Computed values

## monoclinic Ga8Se5S3 (No. 8), -3.6% biaxial strain parallel to (100)
r2SCAN+D3(BJ) results
unit-cell edge length a: 32.93 Å
b lattice parameter: 3.557 Å
c-axis length: 6.154 Å
mass density: 4.914 g cm⁻³
avg. NN distance rNN: 2.349 Å
smallest first-neighbour distance of sulfur: 2.301 Å

## VNi2Si (Fm-3m)
DFT (PBEsol) results
mean atomic volume: 11.3 Å^3/atom